Calculated properties

crystal	space group	theory	remark	highest optical phonon frequency at Γ [cm^-1]
Li2CaSnSe4	I-42m	DFT-r2SCAN	without LO-TO splitting	366
HoNaO6Ti2	Pbcm	DFT-r2SCAN	without LO-TO splitting	864
O4Sr3	Imm2	DFT-r2SCAN	without LO-TO splitting	1003
AlBeF6Li	P1	DFT-r2SCAN	without LO-TO splitting	976